ruthenium metal (P63/mmc, hexagonal), C adatom on the (0001) surface, dense-packed B step with triangular microfacets, non-reconstructed (01-19) vicinal with an A-B-A-B step sequence and 10.5 Å mean step spacing, fcc-site C* at the step, bound to 2 Ru_edge and 1 Ru_terrace, one every 8.1 Å of step
functional: PBEsol
remark: not checked against measurements; on a coarse k-mesh; may be a saddle
energy above the most favorable binding site at the step: 0.47 eV